Calculated properties

compound; symmetry; theory; result
Cr3N2; C2/m; r2SCAN; bulk resistivity times mean free path along the axis where the product is largest 105 ×10⁻¹⁶ Ω m²
PtPdRh6; C2/m; r2SCAN; bulk resistivity times mean free path along the axis where the product is largest 5.68 ×10⁻¹⁶ Ω m²
AuSc3N; C2/c; r2SCAN; bulk resistivity times mean free path along the axis where the product is largest 20.6 ×10⁻¹⁶ Ω m²
Mg5ZnGa2; P63/mmc; r2SCAN; bulk resistivity times mean free path along the axis where the product is largest 28.7 ×10⁻¹⁶ Ω m²
SrRh6SbAs3; P-6m2; r2SCAN; bulk resistivity times mean free path along the axis where the product is largest 21.9 ×10⁻¹⁶ Ω m²
Y3La2Ge4; P21/c; r2SCAN; "bulk resistivity times mean free path along the axis where the product is largest 95.9 ×10⁻¹⁶ Ω m²; transport spin polarization 18 %"
AgBa2As3; Fmmm; r2SCAN+rVV10; bulk resistivity times mean free path along the axis where the product is largest 123 ×10⁻¹⁶ Ω m²
Rh5NiTi6; Immm; r2SCAN; bulk resistivity times mean free path along the axis where the product is largest 15.7 ×10⁻¹⁶ Ω m²
LaCo2SnSb; P4/nmm; r2SCAN; bulk resistivity times mean free path along the axis where the product is largest 42.8 ×10⁻¹⁶ Ω m²
InPd7P2Te2; I4/mmm; r2SCAN; bulk resistivity times mean free path along the axis where the product is largest 67.0 ×10⁻¹⁶ Ω m²
Pd2Cu4Au5; P-1; r2SCAN; bulk resistivity times mean free path along the axis where the product is largest 14.8 ×10⁻¹⁶ Ω m²
AlFe; R-3m; r2SCAN; "bulk resistivity times mean free path along the axis where the product is largest 24.6 ×10⁻¹⁶ Ω m²; transport spin polarization 79 %"
Cu8As; I4/mmm; r2SCAN; bulk resistivity times mean free path along the axis where the product is largest 10.6 ×10⁻¹⁶ Ω m²
AlPd5Nb; P4/mmm; r2SCAN; "bulk resistivity times mean free path along the axis where the product is largest 128 ×10⁻¹⁶ Ω m²; transport spin polarization 16 %"
Al5Rh6Ni; Cmmm; r2SCAN; bulk resistivity times mean free path along the axis where the product is largest 56.0 ×10⁻¹⁶ Ω m²
AuAg3Hf4; P4mm; r2SCAN; bulk resistivity times mean free path along the axis where the product is largest 22.8 ×10⁻¹⁶ Ω m²